Calculated properties

Crystal & Space group & System & Functional & Quadrupole coupling eQVzz/h of ¹⁷O [MHz] & Net spin on the atom (in its Voronoi cell) [electrons] \\
\hline
monoclinic hafnium oxide & P2_1/c & Lu–Zr defect pair (Lu_Hf–Zr_Hf), charge 0, spin 1/2, about C1 symmetry, nucleus: O with 3 Hf at 2.04 to 2.17 Å, 2.7 Å from the atom with the most spin & r2SCAN on HSE06 geometries & -1.63 & 0.092 \\